{"formula": "Sr3AlSn3", "sg": "C2/m", "xc": "r2SCAN", "resistivity–mean free path product along the worst axis [×10⁻¹⁶ Ω m²]": 128}
{"formula": "PuPdIn", "sg": "P63/mmc", "xc": "r2SCAN", "resistivity–mean free path product along the worst axis [×10⁻¹⁶ Ω m²]": 20.9}
{"formula": "Ag8Zn3Al2 intermetallic", "sg": "No. 12", "xc": "r2SCAN", "resistivity–mean free path product along the worst axis [×10⁻¹⁶ Ω m²]": 18.7}
{"formula": "Fe6CoPt12 intermetallic", "sg": "No. 148", "xc": "r2SCAN", "resistivity–mean free path product along the worst axis [×10⁻¹⁶ Ω m²]": 15.5, "charge-current spin polarization P_j [%]": 72}